Relaxed structures from a DFT study of interstitial Si inside the layer in free-standing monolayer WSi2N4

They can include metastable forms and reference structures, such as a clean host or a free molecule. Learned potentials proposed many of the starting structures, and made any amorphous part.

A slab (N144Si73W36, charge -1, net moment 3 μB), relaxed in r2SCAN+rVV10:
253
Lattice="17.354 0 0 -8.677 15.029 0 0 0 23" pbc="T T F"
N 1.48 0.855 7.878
N 15.873 0.855 7.879
N 0 3.399 7.87
N -5.734 13.33 7.871
N 5.734 13.33 7.871
N 8.677 13.319 7.878
N 4.35 0.831 7.993
N 7.233 0.834 8.005
N 10.121 0.834 8.005
N 13.004 0.831 7.994
N 5.784 3.34 8.006
N 8.677 3.34 8.003
N 11.569 3.34 8.006
N 2.895 3.352 7.994
N 14.459 3.352 7.994
N 4.339 5.847 8.005
N 7.231 5.845 8.003
N 10.123 5.845 8.003
N 13.015 5.847 8.005
N -1.449 5.862 7.997
N 1.448 5.862 7.997
N 5.783 8.348 8.005
N 8.677 8.35 8.006
N 11.571 8.348 8.005
N -2.891 8.35 8.004
N 0 8.355 8.001
N 2.891 8.35 8.005
N -4.325 10.844 7.997
N 4.324 10.844 7.997
N 7.222 10.846 7.994
N 10.132 10.846 7.993
N -1.442 10.852 8.001
N 1.442 10.852 8.001
N -2.876 13.353 7.997
N 0 13.358 8.004
N 2.876 13.353 7.997
Si 0 1.706 8.348
Si -7.201 14.177 8.348
Si 7.2 14.177 8.348
Si 2.901 1.675 8.472
Si 5.786 1.668 8.504
Si 8.677 1.67 8.503
Si 11.567 1.668 8.504
Si 14.452 1.675 8.473
Si -1.439 4.187 8.476
Si 1.438 4.187 8.476
Si 4.337 4.178 8.504
Si 7.23 4.174 8.502
Si 10.124 4.175 8.502
Si 13.016 4.177 8.504
Si -2.893 6.683 8.504
Si 0 6.687 8.5
Si 2.892 6.683 8.504
Si 5.784 6.68 8.503
Si 8.677 6.68 8.502
Si 11.569 6.68 8.503
Si -4.336 9.183 8.504
Si -1.445 9.185 8.502
Si 1.445 9.185 8.502
Si 4.335 9.183 8.504
Si 7.228 9.184 8.504
Si 10.126 9.184 8.504
Si -5.771 11.69 8.476
Si -2.886 11.686 8.5
Si 0 11.688 8.502
Si 2.886 11.686 8.5
Si 5.77 11.69 8.476
Si 8.677 11.679 8.472
Si -4.332 14.182 8.476
Si -1.443 14.193 8.504
Si 1.443 14.193 8.504
Si 4.332 14.182 8.476
N 0 1.92 10.068
N -7.014 14.069 10.068
N 7.014 14.069 10.068
N 2.896 1.672 10.214
N 5.783 1.668 10.235
N 8.677 1.67 10.234
N 11.57 1.668 10.236
N 14.459 1.672 10.215
N -1.446 4.191 10.218
N 1.445 4.191 10.218
N 4.336 4.175 10.235
N 7.23 4.174 10.233
N 10.124 4.174 10.233
N 13.018 4.175 10.236
N -2.892 6.681 10.236
N 0 6.686 10.233
N 2.892 6.681 10.236
N 5.785 6.68 10.234
N 8.677 6.68 10.233
N 11.569 6.68 10.234
N -4.337 9.184 10.236
N -1.445 9.185 10.234
N 1.445 9.185 10.234
N 4.337 9.184 10.236
N 7.229 9.186 10.235
N 10.124 9.187 10.235
N -5.77 11.682 10.218
N -2.887 11.686 10.233
N 0 11.688 10.234
N 2.887 11.686 10.233
N 5.769 11.682 10.218
N 8.677 11.686 10.214
N -4.325 14.186 10.218
N -1.445 14.193 10.236
N 1.444 14.193 10.236
N 4.325 14.186 10.218
W 0 0 10.433
W 8.677 0 11.485
W -1.45 2.515 11.472
W 1.45 2.515 11.472
W 4.333 2.502 11.483
W 7.229 2.504 11.483
W 10.125 2.504 11.483
W 13.021 2.502 11.483
W -2.886 5.01 11.484
W 0 5.014 11.483
W 2.885 5.01 11.484
W 5.783 5.009 11.483
W 8.677 5.01 11.483
W 11.571 5.009 11.483
W -4.338 7.515 11.485
W -1.446 7.517 11.485
W 1.446 7.517 11.485
W 4.338 7.515 11.485
W 7.231 7.516 11.483
W 10.123 7.516 11.483
W -5.781 10.025 11.484
W -2.891 10.019 11.485
W 0 10.019 11.486
W 2.89 10.018 11.485
W 5.781 10.025 11.484
W 8.677 10.026 11.483
W -7.224 12.516 11.472
W -4.335 12.522 11.483
W -1.445 12.523 11.485
W 1.444 12.523 11.485
W 4.335 12.523 11.483
W 7.224 12.515 11.472
W -5.774 15.027 11.472
W -2.896 15.023 11.484
W 2.895 15.023 11.484
W 5.774 15.027 11.472
Si 0 -0.001 12.668
N 2.882 1.664 12.742
N 5.783 1.668 12.73
N 8.677 1.671 12.733
N 11.57 1.668 12.73
N 14.471 1.664 12.742
N -1.439 4.176 12.743
N 1.439 4.176 12.743
N 4.337 4.175 12.73
N 7.23 4.174 12.732
N 10.124 4.174 12.732
N 13.017 4.175 12.73
N -2.892 6.68 12.734
N 0 6.684 12.736
N 2.892 6.68 12.734
N 5.786 6.679 12.733
N 8.677 6.68 12.732
N 11.568 6.679 12.733
N -4.338 9.184 12.734
N -1.446 9.185 12.737
N 1.445 9.185 12.737
N 4.338 9.185 12.734
N 7.23 9.186 12.73
N 10.124 9.186 12.73
N -5.781 11.695 12.742
N -2.889 11.687 12.736
N 0 11.689 12.737
N 2.889 11.687 12.736
N 5.779 11.695 12.743
N 8.677 11.701 12.742
N -4.342 14.188 12.743
N -1.446 14.194 12.734
N 1.446 14.194 12.734
N 4.341 14.188 12.743
N 0.001 1.741 12.882
N -7.169 14.158 12.882
N 7.17 14.158 12.882
Si 2.902 1.675 14.492
Si 5.787 1.668 14.462
Si 8.677 1.67 14.465
Si 11.566 1.668 14.462
Si 14.452 1.675 14.492
Si -1.438 4.173 14.484
Si 1.437 4.173 14.484
Si 4.338 4.178 14.462
Si 7.23 4.175 14.465
Si 10.123 4.175 14.465
Si 13.016 4.178 14.462
Si -2.892 6.68 14.466
Si 0 6.681 14.469
Si 2.891 6.68 14.466
Si 5.784 6.68 14.465
Si 8.677 6.68 14.465
Si 11.569 6.68 14.465
Si -4.338 9.185 14.466
Si -1.446 9.185 14.469
Si 1.446 9.185 14.469
Si 4.338 9.185 14.466
Si 7.228 9.183 14.462
Si 10.126 9.183 14.462
Si -5.782 11.698 14.484
Si -2.891 11.689 14.469
Si 0 11.689 14.469
Si 2.891 11.689 14.469
Si 5.781 11.698 14.484
Si 8.677 11.678 14.492
Si -4.345 14.188 14.484
Si -1.447 14.193 14.466
Si 1.446 14.193 14.466
Si 4.344 14.188 14.484
Si 0 1.65 14.627
Si -7.249 14.204 14.627
Si 7.248 14.204 14.627
N 4.353 0.834 14.966
N 7.234 0.835 14.962
N 10.12 0.835 14.962
N 13 0.834 14.966
N 5.785 3.341 14.959
N 8.677 3.34 14.963
N 11.568 3.341 14.959
N 2.899 3.354 14.966
N 14.455 3.354 14.966
N 4.34 5.847 14.962
N 7.231 5.844 14.963
N 10.122 5.844 14.963
N 13.013 5.847 14.962
N -1.447 5.852 14.966
N 1.447 5.852 14.966
N -2.893 8.35 14.964
N 2.892 8.35 14.964
N 5.783 8.347 14.962
N 8.677 8.348 14.959
N 11.57 8.347 14.962
N 0 8.352 14.968
N 7.222 10.842 14.965
N 10.132 10.842 14.966
N -4.333 10.85 14.966
N -1.445 10.853 14.968
N 1.444 10.853 14.968
N 4.333 10.85 14.967
N -2.886 13.357 14.966
N 0 13.359 14.965
N 2.886 13.357 14.966
N 1.505 0.869 15.129
N 15.849 0.869 15.13
N 0 3.367 15.051
N -5.762 13.346 15.051
N 5.761 13.346 15.051
N 8.676 13.291 15.129

A slab (N144Si73W36, charge -1, net moment 1 μB), relaxed in HSE06:
253
Lattice="17.3367 0 0 -8.6683 15.014 0 0 0 23" pbc="T T F"
N 15.862 0.84 7.937
N 1.539 0.889 7.874
N 5.681 13.289 7.862
N 8.658 13.316 7.936
N 0.008 3.373 7.953
N -5.744 13.335 7.953
N 4.367 0.835 8.065
N 7.234 0.835 8.078
N 10.113 0.832 8.077
N 12.992 0.825 8.061
N 5.787 3.341 8.081
N 8.673 3.338 8.078
N 11.561 3.335 8.078
N 14.448 3.342 8.064
N 2.907 3.364 8.065
N -1.447 5.846 8.071
N 4.34 5.848 8.078
N 7.228 5.842 8.078
N 10.115 5.84 8.077
N 13.002 5.838 8.078
N 1.445 5.85 8.07
N -2.893 8.339 8.077
N -0.006 8.34 8.073
N 2.882 8.336 8.075
N 5.777 8.342 8.077
N 8.668 8.345 8.078
N 11.557 8.341 8.078
N -4.329 10.838 8.071
N -1.449 10.839 8.073
N 1.429 10.834 8.07
N 4.305 10.821 8.061
N 7.211 10.839 8.061
N 10.118 10.842 8.064
N -2.879 13.341 8.07
N -0.008 13.342 8.075
N 2.856 13.332 8.061
Si 7.143 14.133 8.34
Si 0.044 1.657 8.442
Si -7.212 14.224 8.442
Si 2.92 1.686 8.521
Si 14.449 1.664 8.536
Si -1.425 4.165 8.545
Si 1.438 4.172 8.546
Si -5.775 11.698 8.545
Si 5.749 11.671 8.528
Si 8.666 11.681 8.536
Si -4.337 14.173 8.546
Si 4.314 14.158 8.528
Si 5.791 1.669 8.577
Si 8.673 1.669 8.576
Si 11.56 1.663 8.573
Si 4.341 4.181 8.577
Si 7.229 4.174 8.576
Si 10.118 4.171 8.575
Si 13.01 4.168 8.574
Si -2.888 6.671 8.575
Si -0.002 6.672 8.57
Si 2.887 6.671 8.574
Si 5.782 6.677 8.576
Si 8.671 6.678 8.575
Si 11.56 6.674 8.575
Si -4.335 9.178 8.575
Si -1.449 9.173 8.572
Si 1.437 9.17 8.571
Si 4.325 9.167 8.573
Si 7.22 9.18 8.573
Si 10.115 9.183 8.574
Si -2.891 11.676 8.57
Si -0.009 11.674 8.571
Si 2.872 11.667 8.565
Si -1.448 14.179 8.574
Si 1.433 14.176 8.573
N 6.901 13.993 10.049
N -0.006 1.9 10.153
N -7.027 14.059 10.153
N 2.899 1.674 10.275
N 5.786 1.669 10.308
N 8.672 1.67 10.307
N 11.562 1.665 10.305
N 14.452 1.665 10.28
N -1.439 4.179 10.29
N 1.447 4.183 10.291
N 4.338 4.177 10.308
N 7.229 4.174 10.308
N 10.118 4.171 10.307
N 13.009 4.166 10.307
N -2.889 6.671 10.307
N -0.001 6.674 10.305
N 2.89 6.673 10.307
N 5.783 6.675 10.307
N 8.671 6.677 10.307
N 11.559 6.674 10.307
N -4.335 9.177 10.307
N -1.447 9.174 10.305
N 1.44 9.172 10.304
N 4.329 9.17 10.305
N 7.223 9.18 10.305
N 10.112 9.183 10.307
N -5.769 11.679 10.289
N -2.889 11.676 10.305
N -0.005 11.675 10.304
N 2.876 11.67 10.299
N 5.748 11.66 10.276
N 8.668 11.683 10.28
N -4.322 14.176 10.291
N -1.444 14.18 10.307
N 1.438 14.178 10.305
N 4.304 14.162 10.276
W 8.551 14.947 10.38
W 2.898 0.015 11.533
W 8.668 0 11.547
W -1.429 2.504 11.533
W 1.462 2.502 11.533
W 4.335 2.503 11.543
W 7.227 2.504 11.548
W 10.12 2.501 11.547
W 13.015 2.492 11.542
W -2.878 4.999 11.546
W 0 5.002 11.546
W 2.884 5.005 11.546
W 5.782 5.007 11.548
W 8.673 5.007 11.548
W 11.564 5.003 11.547
W -4.334 7.507 11.547
W -1.445 7.507 11.547
W 1.444 7.506 11.547
W 4.334 7.506 11.547
W 7.226 7.513 11.547
W 10.115 7.513 11.547
W -5.778 10.022 11.546
W -2.89 10.01 11.547
W -0.003 10.008 11.547
W 2.883 10.006 11.545
W 5.772 10.015 11.541
W 8.666 10.025 11.542
W -7.215 12.524 11.533
W -4.336 12.513 11.546
W -1.446 12.511 11.547
W 1.439 12.508 11.545
W 4.322 12.504 11.538
W 7.199 12.515 11.513
W -2.892 15.009 11.546
W 2.891 15.005 11.541
W 5.769 14.991 11.513
Si 0.037 0.021 12.535
N 2.896 1.672 12.792
N 5.781 1.668 12.786
N 8.673 1.67 12.789
N 11.566 1.662 12.784
N 14.463 1.652 12.781
N -1.434 4.164 12.798
N 1.442 4.168 12.795
N 4.335 4.172 12.786
N 7.228 4.173 12.79
N 10.119 4.171 12.789
N 13.01 4.163 12.785
N -2.889 6.671 12.787
N 0 6.674 12.79
N 2.89 6.673 12.788
N 5.782 6.676 12.789
N 8.671 6.678 12.789
N 11.559 6.674 12.788
N -4.335 9.177 12.787
N -1.446 9.175 12.79
N 1.441 9.174 12.79
N 4.332 9.175 12.786
N 7.223 9.186 12.784
N 10.11 9.186 12.784
N -5.779 11.69 12.798
N -2.889 11.677 12.789
N -0.003 11.676 12.79
N 2.881 11.673 12.788
N 5.769 11.687 12.79
N 8.662 11.699 12.781
N -4.338 14.179 12.795
N -1.444 14.18 12.788
N 1.444 14.178 12.786
N 4.338 14.167 12.79
N 7.215 14.175 12.944
N 0.019 1.709 12.962
N -7.179 14.176 12.962
Si 2.894 1.671 14.528
Si 5.782 1.669 14.516
Si 8.672 1.669 14.519
Si 11.563 1.665 14.514
Si 14.455 1.664 14.514
Si -1.442 4.18 14.532
Si 1.446 4.183 14.529
Si 4.336 4.173 14.516
Si 7.226 4.172 14.521
Si 10.117 4.17 14.52
Si 13.007 4.168 14.515
Si -2.89 6.675 14.517
Si 0 6.678 14.52
Si 2.892 6.677 14.518
Si 5.781 6.676 14.519
Si 8.67 6.676 14.52
Si 11.558 6.673 14.518
Si -4.333 9.174 14.516
Si -1.445 9.175 14.521
Si 1.444 9.175 14.52
Si 4.333 9.175 14.516
Si 7.224 9.182 14.514
Si 10.113 9.181 14.515
Si -5.769 11.675 14.531
Si -2.885 11.676 14.519
Si 0 11.677 14.52
Si 2.885 11.675 14.518
Si 5.77 11.676 14.523
Si 8.669 11.686 14.514
Si -4.323 14.175 14.529
Si -1.44 14.18 14.518
Si 1.444 14.179 14.516
Si 4.328 14.173 14.523
Si 0.006 1.712 14.689
Si -7.183 14.163 14.689
Si 7.195 14.164 14.67
N 4.342 0.833 15.022
N 7.227 0.835 15.017
N 10.116 0.834 15.016
N 13.005 0.831 15.014
N 2.893 3.343 15.022
N 5.781 3.338 15.017
N 8.671 3.338 15.02
N 11.561 3.334 15.016
N 14.45 3.336 15.018
N 4.337 5.842 15.018
N 7.226 5.841 15.02
N 10.114 5.839 15.019
N 13.002 5.837 15.016
N -1.447 5.85 15.021
N 1.449 5.852 15.021
N -2.89 8.341 15.018
N 0 8.344 15.022
N 2.89 8.343 15.019
N 5.78 8.344 15.016
N 8.668 8.345 15.016
N 11.556 8.342 15.015
N -4.326 10.836 15.021
N -1.443 10.842 15.022
N 1.442 10.842 15.022
N 4.327 10.838 15.018
N 7.222 10.847 15.014
N 10.114 10.846 15.017
N -2.876 13.343 15.02
N 0.002 13.346 15.019
N 2.881 13.342 15.018
N 1.468 0.848 15.138
N 15.882 0.845 15.129
N 0.003 3.391 15.115
N -5.73 13.321 15.115
N 5.74 13.323 15.1
N 8.673 13.332 15.129

A slab (N144Si73W36, charge -1, net moment 3 μB), relaxed in HSE06:
253
Lattice="17.3367 0 0 -8.6683 15.014 0 0 0 23" pbc="T T F"
N 1.478 0.853 7.895
N 15.86 0.853 7.896
N 0 3.397 7.88
N -5.726 13.316 7.881
N 5.727 13.316 7.881
N 8.669 13.308 7.895
N 4.345 0.831 8.005
N 7.226 0.834 8.016
N 10.111 0.834 8.016
N 12.992 0.831 8.005
N 2.891 3.348 8.005
N 5.778 3.336 8.016
N 8.668 3.337 8.013
N 11.558 3.336 8.016
N 14.445 3.348 8.005
N 4.335 5.841 8.016
N 7.224 5.839 8.013
N 10.113 5.839 8.013
N 13.002 5.841 8.015
N -1.447 5.856 8.008
N 1.447 5.856 8.008
N -2.889 8.342 8.015
N 0 8.346 8.011
N 2.888 8.342 8.015
N 5.777 8.339 8.016
N 8.668 8.342 8.016
N 11.559 8.339 8.015
N -4.32 10.833 8.008
N -1.44 10.841 8.011
N 1.44 10.841 8.012
N 4.32 10.833 8.008
N 7.215 10.836 8.006
N 10.122 10.836 8.005
N -2.873 13.339 8.008
N 0 13.345 8.015
N 2.873 13.339 8.008
Si 0.001 1.708 8.36
Si -7.19 14.16 8.361
Si 7.19 14.16 8.361
Si 2.898 1.673 8.485
Si 5.78 1.666 8.515
Si 8.668 1.668 8.514
Si 11.556 1.666 8.515
Si 14.439 1.673 8.486
Si -1.437 4.183 8.488
Si 1.437 4.183 8.488
Si 4.333 4.173 8.515
Si 7.223 4.17 8.512
Si 10.114 4.17 8.512
Si 13.004 4.173 8.515
Si -2.89 6.677 8.515
Si 0 6.68 8.511
Si 2.89 6.677 8.515
Si 5.779 6.673 8.514
Si 8.668 6.674 8.512
Si 11.558 6.673 8.514
Si -4.331 9.173 8.515
Si -1.444 9.176 8.513
Si 1.444 9.176 8.513
Si 4.331 9.173 8.515
Si 7.221 9.175 8.515
Si 10.116 9.175 8.515
Si -5.765 11.678 8.488
Si -2.883 11.674 8.511
Si 0 11.677 8.513
Si 2.883 11.674 8.511
Si 5.765 11.678 8.488
Si 8.669 11.668 8.485
Si -4.327 14.168 8.488
Si -1.442 14.178 8.515
Si 1.441 14.178 8.515
Si 4.328 14.168 8.488
N 0 1.918 10.078
N -7.008 14.056 10.079
N 7.008 14.055 10.078
N 2.895 1.671 10.227
N 5.778 1.666 10.246
N 8.668 1.669 10.244
N 11.559 1.666 10.246
N 14.442 1.671 10.227
N -1.444 4.187 10.229
N 1.444 4.187 10.229
N 4.332 4.171 10.246
N 7.223 4.17 10.243
N 10.114 4.17 10.243
N 13.005 4.171 10.246
N -2.889 6.675 10.246
N 0 6.679 10.243
N 2.889 6.675 10.246
N 5.779 6.673 10.244
N 8.668 6.673 10.243
N 11.558 6.673 10.244
N -4.332 9.174 10.246
N -1.444 9.176 10.244
N 1.444 9.176 10.244
N 4.332 9.174 10.246
N 7.222 9.177 10.246
N 10.115 9.177 10.246
N -5.765 11.67 10.229
N -2.884 11.675 10.243
N 0 11.677 10.244
N 2.884 11.674 10.243
N 5.765 11.67 10.229
N 8.668 11.671 10.227
N -4.321 14.171 10.229
N -1.443 14.179 10.246
N 1.443 14.179 10.246
N 4.321 14.171 10.229
W -0.001 0.001 10.447
W 2.901 0 11.474
W 8.668 0 11.487
W 14.436 0 11.474
W -1.45 2.513 11.474
W 1.45 2.513 11.475
W 4.329 2.5 11.485
W 7.222 2.502 11.485
W 10.114 2.502 11.485
W 13.007 2.5 11.485
W -2.883 5.005 11.485
W 0 5.009 11.485
W 2.883 5.005 11.486
W 5.778 5.004 11.485
W 8.668 5.005 11.484
W 11.559 5.004 11.485
W -4.334 7.507 11.486
W -1.445 7.509 11.487
W 1.444 7.509 11.487
W 4.334 7.507 11.487
W 7.224 7.508 11.485
W 10.113 7.508 11.485
W -5.775 10.015 11.485
W -2.888 10.009 11.487
W 0 10.009 11.487
W 2.888 10.008 11.487
W 5.775 10.015 11.486
W 8.668 10.015 11.485
W -7.218 12.502 11.475
W -4.331 12.51 11.485
W -1.443 12.511 11.487
W 1.443 12.511 11.487
W 4.331 12.51 11.485
W 7.218 12.502 11.475
W -2.892 15.008 11.485
W 2.892 15.008 11.485
Si 0.001 0 12.68
N 2.881 1.663 12.735
N 5.778 1.667 12.724
N 8.668 1.67 12.726
N 11.558 1.667 12.723
N 14.456 1.664 12.735
N -1.438 4.172 12.736
N 1.438 4.172 12.736
N 4.332 4.171 12.724
N 7.223 4.17 12.726
N 10.113 4.17 12.726
N 13.004 4.171 12.724
N -2.889 6.674 12.727
N 0 6.677 12.729
N 2.889 6.674 12.727
N 5.78 6.672 12.726
N 8.668 6.673 12.726
N 11.557 6.672 12.726
N -4.333 9.175 12.727
N -1.444 9.176 12.73
N 1.444 9.176 12.73
N 4.333 9.175 12.727
N 7.222 9.176 12.724
N 10.114 9.176 12.724
N -5.774 11.683 12.736
N -2.886 11.676 12.729
N 0 11.677 12.73
N 2.886 11.676 12.729
N 5.774 11.683 12.736
N 8.669 11.687 12.735
N -4.336 14.173 12.736
N -1.444 14.179 12.727
N 1.444 14.179 12.727
N 4.336 14.174 12.736
N 0 1.744 12.875
N -7.157 14.142 12.875
N 7.159 14.142 12.875
Si 2.899 1.674 14.484
Si 5.782 1.666 14.455
Si 8.668 1.668 14.457
Si 11.555 1.666 14.455
Si 14.438 1.674 14.484
Si -1.436 4.169 14.476
Si 1.436 4.169 14.476
Si 4.334 4.174 14.455
Si 7.223 4.17 14.457
Si 10.113 4.17 14.457
Si 13.003 4.174 14.455
Si -2.889 6.673 14.459
Si 0 6.675 14.462
Si 2.888 6.673 14.459
Si 5.779 6.673 14.458
Si 8.668 6.673 14.457
Si 11.558 6.673 14.458
Si -4.334 9.176 14.459
Si -1.445 9.176 14.462
Si 1.444 9.175 14.462
Si 4.333 9.176 14.459
Si 7.22 9.174 14.455
Si 10.116 9.174 14.455
Si -5.776 11.686 14.476
Si -2.888 11.677 14.462
Si 0 11.677 14.462
Si 2.888 11.677 14.462
Si 5.776 11.686 14.476
Si 8.668 11.666 14.484
Si -4.34 14.173 14.476
Si -1.445 14.179 14.459
Si 1.445 14.179 14.459
Si 4.34 14.173 14.476
Si 0 1.65 14.619
Si -7.24 14.19 14.619
Si 7.24 14.189 14.619
N 4.349 0.833 14.959
N 7.227 0.834 14.955
N 10.11 0.834 14.955
N 12.988 0.833 14.958
N 5.78 3.337 14.952
N 8.668 3.337 14.956
N 11.557 3.337 14.952
N 0 3.365 15.046
N 2.896 3.35 14.959
N 14.441 3.35 14.959
N -1.446 5.846 14.959
N 1.446 5.846 14.959
N 4.336 5.841 14.955
N 7.224 5.838 14.956
N 10.113 5.839 14.956
N 13.001 5.842 14.955
N -2.89 8.341 14.957
N 0 8.343 14.961
N 2.889 8.341 14.958
N 5.777 8.338 14.955
N 8.668 8.34 14.952
N 11.559 8.338 14.955
N -4.329 10.839 14.959
N -1.443 10.843 14.961
N 1.443 10.843 14.961
N 4.328 10.839 14.959
N 7.215 10.831 14.959
N 10.122 10.831 14.959
N -5.755 13.332 15.046
N -2.883 13.343 14.959
N 0 13.346 14.957
N 2.883 13.343 14.959
N 5.755 13.332 15.045
N 1.504 0.869 15.12
N 15.833 0.868 15.119
N 8.669 13.278 15.12

A slab (N144Si73W36, charge -2), relaxed in r2SCAN+rVV10:
253
Lattice="17.354 0 0 -8.677 15.029 0 0 0 23" pbc="T T F"
N 1.556 0.892 7.841
N 15.797 0.892 7.841
N -5.711 13.33 7.889
N 5.711 13.331 7.889
N 8.677 13.346 7.943
N 0 3.319 8.015
N 4.377 0.833 8.063
N 7.241 0.834 8.081
N 10.113 0.834 8.081
N 12.977 0.833 8.063
N 5.792 3.345 8.085
N 8.677 3.344 8.082
N 11.563 3.345 8.085
N 2.911 3.367 8.069
N 14.443 3.367 8.069
N -1.445 5.838 8.076
N 1.445 5.838 8.076
N 4.345 5.853 8.081
N 7.233 5.852 8.082
N 10.121 5.852 8.082
N 13.009 5.853 8.081
N -2.889 8.34 8.079
N 0 8.338 8.076
N 2.889 8.34 8.079
N 5.785 8.354 8.081
N 8.677 8.36 8.081
N 11.569 8.354 8.081
N -4.318 10.839 8.063
N -1.438 10.841 8.072
N 1.438 10.841 8.072
N 4.318 10.839 8.063
N 7.222 10.858 8.061
N 10.132 10.858 8.061
N -2.864 13.346 8.063
N 2.864 13.346 8.063
N 0 13.352 8.077
Si -7.181 14.242 8.389
Si 7.181 14.242 8.39
Si 0 1.529 8.52
Si 2.917 1.683 8.516
Si 14.437 1.683 8.516
Si -5.765 11.709 8.531
Si 5.765 11.709 8.531
Si 8.677 11.709 8.538
Si -4.327 14.18 8.535
Si 4.328 14.18 8.535
Si 5.795 1.669 8.584
Si 8.677 1.672 8.585
Si 11.559 1.669 8.584
Si -1.423 4.144 8.557
Si 1.423 4.144 8.557
Si 4.34 4.183 8.585
Si 7.232 4.18 8.585
Si 10.122 4.18 8.585
Si 13.014 4.183 8.585
Si -2.886 6.669 8.58
Si 0 6.664 8.578
Si 2.886 6.669 8.58
Si 5.786 6.688 8.583
Si 8.677 6.691 8.583
Si 11.568 6.688 8.583
Si -4.332 9.183 8.58
Si -1.443 9.174 8.578
Si 1.443 9.174 8.578
Si 4.332 9.183 8.579
Si 7.228 9.201 8.58
Si 10.126 9.201 8.58
Si -2.882 11.681 8.571
Si 0 11.681 8.577
Si 2.882 11.681 8.571
Si -1.441 14.19 8.58
Si 1.441 14.19 8.58
N -6.904 14.016 10.084
N 6.904 14.016 10.084
N 0 1.806 10.232
N 2.897 1.671 10.276
N 5.793 1.671 10.314
N 8.677 1.675 10.315
N 11.561 1.671 10.314
N 14.457 1.671 10.276
N -1.446 4.176 10.302
N 1.446 4.176 10.302
N 4.341 4.181 10.316
N 7.233 4.181 10.315
N 10.121 4.181 10.315
N 13.013 4.181 10.316
N -2.891 6.676 10.313
N 0 6.675 10.313
N 2.891 6.676 10.313
N 5.787 6.686 10.314
N 8.677 6.69 10.314
N 11.567 6.686 10.314
N -4.333 9.182 10.311
N -1.443 9.179 10.31
N 1.444 9.179 10.31
N 4.333 9.182 10.311
N 7.232 9.199 10.311
N 10.122 9.199 10.311
N -5.751 11.675 10.28
N -2.879 11.682 10.305
N 0 11.684 10.309
N 2.879 11.682 10.305
N 5.751 11.675 10.28
N 8.677 11.711 10.28
N -4.299 14.183 10.284
N -1.438 14.193 10.312
N 1.439 14.193 10.312
N 4.299 14.183 10.284
W 8.677 14.787 10.359
W 2.916 0.001 11.534
W 14.438 0.001 11.535
W -7.185 12.547 11.526
W 7.186 12.548 11.526
W 8.677 0.001 11.563
W 1.452 2.497 11.551
W 4.336 2.502 11.556
W 7.231 2.508 11.564
W 10.123 2.508 11.564
W 13.018 2.502 11.556
W 15.902 2.497 11.551
W -2.884 5.005 11.563
W 0 4.998 11.563
W 2.884 5.005 11.563
W 5.785 5.014 11.564
W 8.677 5.018 11.565
W 11.569 5.014 11.564
W -4.337 7.515 11.562
W -1.445 7.51 11.562
W 1.445 7.511 11.562
W 4.337 7.515 11.562
W 7.232 7.529 11.562
W 10.122 7.529 11.562
W -5.778 10.032 11.557
W -2.886 10.017 11.561
W 0 10.015 11.561
W 2.886 10.017 11.56
W 5.778 10.032 11.557
W 8.677 10.051 11.554
W -4.327 12.518 11.555
W -1.441 12.521 11.561
W 1.441 12.521 11.561
W 4.327 12.518 11.555
W -2.89 15.02 11.558
W 2.89 15.02 11.558
Si 0 0.039 12.511
N 2.895 1.67 12.811
N 5.785 1.668 12.808
N 8.677 1.673 12.814
N 11.569 1.668 12.808
N 14.459 1.67 12.811
N -1.443 4.167 12.82
N 1.443 4.167 12.82
N 4.338 4.175 12.809
N 7.231 4.18 12.815
N 10.123 4.18 12.815
N 13.016 4.175 12.809
N -2.892 6.679 12.812
N 0 6.677 12.813
N 2.892 6.679 12.812
N 5.787 6.686 12.813
N 8.677 6.691 12.813
N 11.567 6.686 12.813
N -4.335 9.186 12.81
N -1.444 9.181 12.814
N 1.444 9.181 12.814
N 4.335 9.186 12.81
N 7.233 9.204 12.807
N 10.121 9.204 12.807
N -5.773 11.7 12.822
N -2.883 11.684 12.814
N 0 11.685 12.814
N 2.883 11.684 12.814
N 5.773 11.7 12.822
N 8.677 11.728 12.797
N -4.333 14.186 12.816
N -1.443 14.192 12.812
N 1.443 14.192 12.812
N 4.333 14.186 12.816
N 0 1.712 12.972
N -7.201 14.208 12.969
N 7.201 14.208 12.969
Si 2.893 1.671 14.542
Si 5.784 1.669 14.535
Si 8.677 1.671 14.542
Si 11.57 1.669 14.535
Si 14.461 1.671 14.542
Si 4.338 4.176 14.536
Si 7.231 4.178 14.543
Si 10.123 4.178 14.543
Si 13.016 4.176 14.536
Si -2.894 6.683 14.539
Si 0 6.682 14.54
Si 2.894 6.683 14.539
Si 5.786 6.685 14.54
Si 8.677 6.688 14.542
Si 11.568 6.685 14.541
Si -4.337 9.186 14.538
Si -1.446 9.184 14.543
Si 1.446 9.184 14.543
Si 4.337 9.186 14.538
Si 7.232 9.198 14.535
Si 10.122 9.198 14.535
Si -2.888 11.687 14.542
Si 0 11.688 14.543
Si 2.888 11.687 14.542
Si 8.677 11.708 14.521
Si -4.33 14.189 14.546
Si -1.443 14.193 14.54
Si 1.443 14.193 14.539
Si 4.33 14.189 14.546
Si -1.446 4.184 14.55
Si 1.446 4.184 14.55
Si -5.776 11.691 14.551
Si 5.776 11.691 14.551
Si 0 1.71 14.698
Si -7.199 14.184 14.687
Si 7.199 14.184 14.687
N 4.344 0.834 15.046
N 7.232 0.836 15.046
N 10.122 0.836 15.046
N 13.01 0.834 15.046
N 2.895 3.346 15.05
N 5.786 3.341 15.045
N 8.677 3.342 15.049
N 11.568 3.341 15.045
N 14.459 3.346 15.05
N 4.342 5.848 15.045
N 7.232 5.849 15.048
N 10.122 5.849 15.048
N 13.013 5.848 15.045
N -1.45 5.856 15.049
N 1.45 5.856 15.049
N -2.893 8.35 15.047
N 2.893 8.35 15.047
N 5.787 8.355 15.043
N 8.677 8.358 15.043
N 11.567 8.355 15.043
N 7.231 10.862 15.043
N 10.123 10.862 15.043
N -2.88 13.356 15.049
N 0 13.358 15.048
N 2.88 13.356 15.049
N 0 3.392 15.137
N 0 8.351 15.05
N -4.329 10.849 15.052
N 4.329 10.849 15.051
N -1.443 10.851 15.051
N 1.443 10.851 15.051
N -5.742 13.34 15.133
N 5.742 13.34 15.133
N 1.464 0.853 15.159
N 15.89 0.853 15.159
N 8.677 13.352 15.152
